crystal; system; method; remark; result
short-circuited ZrN(111)/Zn0.67Mg0.33O(0001)/ZrN(111) capacitor with a wurtzite film and Zr-terminated electrodes; 8 cation planes thick, ordered alloy with zigzag chains of the rarer cation, rock-salt ZrN strained to fit the film, single domain; RPBE on r2SCAN+rVV10 geometries; "not checked against measurements; an interface reacted; carriers spilled into the film in r2SCAN+rVV10, so barriers and fields reflect a pinned band edge, not the interface"; through-thickness electric field in the film (positive along P, negative against it) -3.8 MV/cm
amorphous In-Ga mixed oxide with a molar In-to-Ga ratio of 1:2; O atom (bonded to 4 In at 2.13 to 2.34 Å), defect-free, quenched sample 6; HSE06 on r2SCAN geometries; "such values missed their lab check; a learned potential made the glass"; C_Q (e²qQ/h) of ¹⁷O -3.22 MHz
clean surface of Al2O3 in the amorphous phase; "C atom (in C4H12NSi; bonded to 3 H and Si; one of 2 alike) of reacted SiMe3(NMe2) (split into C4H12NSi (on Al and O) and CH3 (on Al)), coverage 0.90 per nm²"; PBEsol ΔSCF on r2SCAN+rVV10 geometries; "its lab check passed, but had no case like this; one small patch, and a learned potential made the glass; other products may be lower"; binding energy Eb of the carbon 1s level with respect to the vacuum level of the surface without adsorbates (calibrated to one measured line) 290.24 eV
Si–Sb bond cleavage in SiH2(OH)–SbH2 (cluster model of Sb-doped Si) by aqueous NH2O⁻; 3 further explicit waters, etchant at 1 mol/L, associative path; ωB97M-V/SMD//B3LYP-D4; this method missed its lab check; "gas-phase electronic contribution to the activation free energy at 25 °C 9.2 kJ mol⁻¹; solvation part of ΔG_act (continuum model, T = 25 °C) 16.6 kJ mol⁻¹; ZPE correction to the activation free energy at 25 °C 1.5 kJ mol⁻¹; ΔH‡_thermal (25 °C, excl. ZPE) -5.6 kJ mol⁻¹; −TΔS contribution to ΔG‡ at 25 °C 13.7 kJ mol⁻¹"
slab model of the orthorhombic Pca21 HfO2 (111) surface (free-standing, 6 cation layers); polar axis c, with 1 × (OH⁻ added on the positive face and H⁺ added on the negative face), doped with 2 N for O and 1 O vacancy per 45 Å² cell, dopants in the middle layers; one-shot HSE06 on r2SCAN+rVV10 orbitals and geometries; "not checked against measurements; the doped film is only metastable; sensitive to the arrangement of H; the k-mesh can miss a band edge"; "IP of the P+ surface 7.28 eV; ionization energy (IE) at the face with negative polarization charge 6.62 eV; electron affinity χ of the positively poled surface 1.90 eV; E_vac − E_CBM at the negative polar face 1.24 eV; computed energy gap (counting any surface states) 5.38 eV"
bare β-Si3N4(0001); "B atom (in B2H5; bonded to 3 H and B, and to N of the surface; B-B 1.85 Å, B-surface N 1.54 Å) of reacted B2H6 (split into B2H5 (on N and Si) and H (on Si)), coverage 0.67 per nm²"; PBEsol ΔSCF on r2SCAN+rVV10 geometries; "not checked against measurements; the surface is metastable, as it has a lower form; other products may be lower"; B 1s core-level shift with respect to B bound to 4 H and another B in gaseous B2H6 -0.30 eV
Au at the Σ13 (510)[001] symmetric tilt grain boundary in bcc Mo; substituting for Mo 1.3 Å from the boundary plane, one solute atom per 0.76 nm²; DFT (r2SCAN); this method missed its lab check; solute binding energy relative to a substitutional site in bulk Mo, negative if bound -0.81 eV
substitutional In on the P site near the interface of In0.5Ga0.5As grown pseudomorphically on InP(001); 8.1 Å into the InP from interface 1, at a site bonded to 4 In, Fermi level at the VBM of In0.5Ga0.5As, against tetragonal In and black P; DFT (r2SCAN); "one site in one model; not converged with the cell's size; not checked against measurements"; defect formation energy E_f for q = +2 3.15 eV
I-covered Rh(111) at a coverage of 1.3 I atoms/nm², starting from the clean surface; 0.75 nm² cell; RPBE//r2SCAN+rVV10; "its electronic state is in doubt; r2SCAN+rVV10 missed its lab check on level shifts; r2SCAN+rVV10's magnetism here may be an artefact"; "electronic work function 4.59 eV; work function change upon surface modification -0.40 eV"
SiH2Cl2 on the bare TaC(100) surface; coverage 0.78 per nm², intact; r2SCAN+rVV10; at best metastable, as a reacted form is lower in r2SCAN+rVV10; "closest bonding distance of adsorbate Cl to surface Ta 2.74 angstrom; closest bonding distance of adsorbate H to surface Ta 2.13 angstrom; closest bonding distance of adsorbate Si to surface C 1.80 angstrom; largest change in Si-H bond length on adsorption 0.138 angstrom; largest change in Si-Cl bond length on adsorption 0.131 angstrom"
α-cristobalite SiO2(101) with 4.9 single silanols per nm²; "band of the O-H stretch of hydrogen-bonded OH bonded to Si (mixed with the O-H stretch of weakly hydrogen-bonded OH bonded to Hf and Si; the higher in wavenumber of 2 such; one mode per cell) at the reacting site after the step O-HfCl3* + glycol → O-HfCl2(OCH2CH2OH)* + HCl (earlier: HfCl4 binds at O-H and loses Cl as HCl), 1.6 nm² cell"; DFT (PBEsol); "such values missed their lab check in r2SCAN+rVV10; another conformer than in r2SCAN+rVV10; the product may have lower forms"; ν̃_harm 3423 cm-1
GaN(10-10) surface with each top-layer Ga capped by one NH2 and each top-layer N by one H; "band of the Si-N stretch of NH bonded to Ga and Si (mixed with the skeletal bend at Si bonded to three C and N; one mode per cell) at the reacting site after the step N-H* + SiMe3(NMe2) → N-SiMe3* + HNMe2, 1.0 nm² cell"; r2SCAN+rVV10; the product may have lower forms; "d_avg of the bonds involved in the stretching mode 1.735 angstrom; Cartesian interatomic force constant along the bond 18.9 eV/Å²; contribution of the assigned motion to the band 53 %"